DFT results

G0W0 from r2SCAN gives alpha-hafnium nitride bromide an offset of the lowest direct bandgap above the fundamental bandgap in one-shot GW before excitonic corrections of 0.00 eV. G0W0 from r2SCAN predicts that ilmenite-type sodium niobate has an offset of the lowest direct bandgap above the fundamental bandgap in one-shot GW before excitonic corrections of 0.00 eV. G0W0 from r2SCAN gives orthorhombic germylrubidium (space group Pnma) an offset of the lowest direct bandgap above the fundamental bandgap in one-shot GW before excitonic corrections of 0.00 eV. G0W0 from r2SCAN predicts that wurtzite MgSe (space group P63mc) has an offset of the lowest direct bandgap above the fundamental bandgap in one-shot GW before excitonic corrections of 0.00 eV. G0W0 from r2SCAN gives orthorhombic RbKO (space group Pnma) an offset of the lowest direct bandgap above the fundamental bandgap in one-shot GW before excitonic corrections of 0.00 eV. G0W0 from r2SCAN gives orthorhombic CaAlBO₄ (space group Pnma) an offset of the lowest direct bandgap above the fundamental bandgap in one-shot GW before excitonic corrections of 0.29 eV. G0W0 from r2SCAN predicts that SrHf(BO3)2 (space group R-3) has an offset of the lowest direct bandgap above the fundamental bandgap in one-shot GW before excitonic corrections of 0.11 eV. G0W0 from r2SCAN predicts that CsCl2 (space group I4/mmm) has an offset of the lowest direct bandgap above the fundamental bandgap in one-shot GW before excitonic corrections of 0.00 eV. G0W0 from r2SCAN gives hexagonal SrBeSi₂N₄ (space group P6̄2c) an offset of the lowest direct bandgap above the fundamental bandgap in one-shot GW before excitonic corrections of 0.00 eV. G0W0 from r2SCAN gives monoclinic RbTaCl₆ (space group C2/c) an offset of the lowest direct bandgap above the fundamental bandgap in one-shot GW before excitonic corrections of 0.00 eV. G0W0 from r2SCAN predicts that orthorhombic Ca₂WPN₅ (space group Ima2) has an offset of the lowest direct bandgap above the fundamental bandgap in one-shot GW before excitonic corrections of 0.04 eV. G0W0 from r2SCAN gives orthorhombic ordered In₀.₅Al₀.₅Cl₂ (space group Pnma) an offset of the lowest direct bandgap above the fundamental bandgap in one-shot GW before excitonic corrections of 0.07 eV. G0W0 from r2SCAN gives orthorhombic NaSr₂YSe₄ (space group Cmmm) an offset of the lowest direct bandgap above the fundamental bandgap in one-shot GW before excitonic corrections of 0.03 eV. G0W0 from r2SCAN predicts that calcium magnesium orthosilicate olivine has an offset of the lowest direct bandgap above the fundamental bandgap in one-shot GW before excitonic corrections of 0.00 eV. G0W0 from r2SCAN predicts that tetragonal LiZn₂InSe₄ (space group I4̄2m) has an offset of the lowest direct bandgap above the fundamental bandgap in one-shot GW before excitonic corrections of 0.00 eV. G0W0 from r2SCAN gives tetragonal CaBiO₂I (space group I4mm) an offset of the lowest direct bandgap above the fundamental bandgap in one-shot GW before excitonic corrections of 0.32 eV.